First-principles data

| Compound | Symmetry | Theory | Density ρ [g/cm^3] | Energy above the convex hull of competing phases [meV atom⁻¹] | E_coh [eV per atom] | D(EF) [per eV per atom] |
|---|---|---|---|---|---|---|
| Ni13ZnGe8 | P3121, no. 152 | r2SCAN meta-GGA | 8.84 | 11 | 4.48 | 0.46 |